Task: estimate the ωB97M-V//r²SCAN+rVV10 result for the reaction Zn* + SiCl4(g) → [1 Si in Zn's place, with 2 Cl adsorbed]* + ZnCl2(g) at a top Zn atom (originally bonded to 3 O) on bare wz-ZnO(10-10) (1.34 nm² supercell) (remark: not checked against measurements).
Answer: reaction energy of the conversion -3.31 eV

Q: What does B3LYP-D4/C-PCM with no outer waters give for [TaO(C3H7NO2)(OH)3(H2O)] in water (distorted octahedral, singlet, ligand bound by 1 carboxyl O, protonated at amine N; ligand, in any protonation state: L-alaninate)?
A: The O-H bond length of the most positive H is 0.970 Å, the zero-point energy is 465.5 kJ/mol and the coordination number of Ta is 6.

Q: What does HSE06 give for a Ga vacancy defect (Vac_Ga) in GaAs (charge -1, spin 1, about C3v symmetry, nucleus: As with 3 Ga at 2.43 Å, 3.63 Å from the atom with the most spin) (remark: probably depends on the cell's size; rough, as it's sensitive to the k-mesh; the isotropic part lacks core polarization; in a test radical the isotropic part was over 25% off the all-electron value)?
A: The isotropic ⁷⁵As hyperfine coupling a is -9.70 MHz and the axial ⁷⁵As hyperfine coupling b (A∥ = a + 2b) is -1.06 MHz.

Q: What does scalar-relativistic CCSD(T) give for a neutral Ca atom interacting with a neutral Y atom in vacuum (lowest electronic state obtained, classical binary collision, repulsive part of the potential only, energy in the centre-of-mass frame) (remark: not checked against measurements; less sure, as one determinant describes the pair poorly)?
A: The momentum-transfer cross section (at 100 eV) is 4.37 Å², the momentum-transfer cross section (at 300 eV) is 2.56 Å² and the momentum-transfer cross section (at 1000 eV) is 1.28 Å².

Task: estimate the RPBE//rev-vdW-DF2 result for the step in which adsorbed MoO2(CH3)Cl and adsorbed H react to give adsorbed MoO2Cl and adsorbed CH4 on Mo(321) (remark: the saddle is only one stage's, and another may be higher; DFT didn't follow the whole path).
Answer: activation barrier from the separately adsorbed reactants 1.22 eV

Q: What does scalar-relativistic r²SCAN give for a neutral Mn atom interacting with a neutral Ge atom in vacuum (μ < 0 if Ge is δ−, lowest-energy electronic solution found)?
A: The dipole moment (0.25 Å apart) is 0.23 D, the dipole moment (0.3 Å apart) is 0.60 D, the dipole moment (0.35 Å apart) is 0.14 D, the dipole moment (0.4 Å apart) is -1.24 D, the dipole moment (0.45 Å apart) is -1.48 D and the dipole moment (0.5 Å apart) is -1.47 D.

Q: What does r²SCAN give for a Ga atom (bonded to 5 O at 1.90 to 2.03 Å) in a-InGaZnO4 (cooling rate 270 K/ps) (quenched sample no. 1, free of defects) (remark: such values missed their lab check; a learned potential made the glass)?
A: The quadrupole coupling C_Q of ⁷¹Ga is 8.1 MHz and the field-gradient asymmetry η is 0.89.

Task: estimate the HSE06-D3(BJ) on r²SCAN+rVV10 geometries result for one H atom on free-standing monolayer h-BN with a divacancy (remark: r2SCAN+rVV10 missed the one such barrier measured; partly strain, at r2SCAN+rVV10's lattice constant).
Answer: energy relative to the free atom (at the transition state for passing through) -5.10 eV, energy relative to ½ H2 (at the transition state for passing through) -2.84 eV and energy relative to an adatom on the pristine sheet (at the transition state for passing through) -5.07 eV

Task: estimate the HISS result for interstitial F in amorphous In-Zn-O with an In/Zn atomic ratio of 1/3 (fluoride site at q = -1, bond lengths F–In 2.15 Å, F–Zn 2.16 and 2.24 Å, Fermi level at the CBM, relative to ½F2) (remark: a learned potential made the glass; not checked against measurements; one site in one model).
Answer: formation energy (charge -1) -3.42 eV

Task: estimate the HSE06 on r²SCAN+rVV10 geometries result for a substrate-free ZrO2 film 8 cation layers thick, cut parallel to the (011) plane of the monoclinic P21/c crystal (1 O replaced by NH on each surface per 38 Å² cell) (remark: not checked against measurements; sensitive to the arrangement of H).
Answer: magnitude of the difference between its faces' vacuum levels 0.00 eV and change in ionisation energy from the bare film (from the bulk band edge, mean of both faces) 0.04 eV

Q: What does PBEsol on r²SCAN geometries give for substitutional Ti on the Ta site in amorphous Ta36Si14N50 (mean value over the sites sampled) (remark: not checked against measurements; a learned potential made the glass; only 1 site gave a value)?
A: The substitution energy (against bulk Ti and bulk Ta) is -1.16 eV.

Q: What does a collision-limit estimate on r²SCAN-D4//PBE0-D3(BJ) give for the gas-phase reaction Ru(iPr-amd)2(CO)2 → Ru(iPr-amd)2(CO) + CO (iPr-amd: N,N'-diisopropylacetamidinato) (remark: not checked against measurements)?
A: The log10 of an upper bound on the high-pressure rate constant in s⁻¹ (200 °C) is -5.1, the log10 of an upper bound on the high-pressure rate constant in s⁻¹ (300 °C) is -0.9 and the log10 of an upper bound on the high-pressure rate constant in s⁻¹ (400 °C) is 2.1.